Within PBEsol, InGaAl2BP5 [Cm, #8] is found to have a mean electron mass of 0.35 electron masses.
Within LDA, CO2-III [Cmce] (at 2 GPa) is found to have a mean electron mass of 1.22 electron masses.
Within PBEsol, a 2D form of ordered SnS0.5Se0.5 (under an in-plane biaxial strain of +1.5%) is found to have a mean electron mass of 0.15 electron masses.
ordered CaCd0.5Zn0.5Se2 [I-42m, #121] was studied in vdW-DF2, where its mean electron mass equals 0.18 electron masses.
Within r2SCAN, karrooite (MgTi2O5) (+0.8% isotropic strain within the (010) plane) (remark: doubtful) is found to have a mean electron mass of 1.83 electron masses.
Within HSE06, Fr2NiH4 [I4/mmm, #139] (at p = 3 GPa) is found to have a mean electron mass of 0.46 electron masses.
ordered HfSn0.5Si0.5O4 [P2/m, #10] was studied in TPSS, where its mean electron mass equals 0.45 electron masses.
LuBiO3 [R3c, #161] was studied in PBEsol+D3(BJ), where its mean electron mass equals 1.01 electron masses.
BaScAgTe3 [Cmcm, #63] was studied in rVV10 (remark: doubtful: the gap is so narrow that the bands may be inverted), where its mean electron mass equals 0.67 electron masses.
Mg3Cd2HgTe6 [Cm, #8] was studied in PBEsol, where its mean electron mass equals 0.10 electron masses.
CO [Pnma] (at 2 GPa) was studied in HSE06+D3, where its mean electron mass equals 1.07 electron masses.
TiSTe [I212121, #24] was studied in AM05, where its mean electron mass equals 1.25 electron masses.
ordered CdGe0.5Si0.5N2 [I-42m, #121] (+3% isotropic strain within the (001) plane) was studied in MS-B86bl, where its mean electron mass equals 0.12 electron masses.
Within r²SCAN+D3(BJ), C5H8N4O4 [Cc, #9] (at p = 2 GPa) is found to have a mean electron mass of 3.62 electron masses.
Within optB88-vdW, ordered ZnSe0.25Te0.5S0.25 [Cm, #8] (-0.8% axial strain in the [001] direction) is found to have a mean electron mass of 0.11 electron masses.
Within HSE06, ordered Mg0.5Cd0.25Zn0.25Te [Cm, #8] (-1% axial strain in the [001] direction) is found to have a mean electron mass of 0.16 electron masses.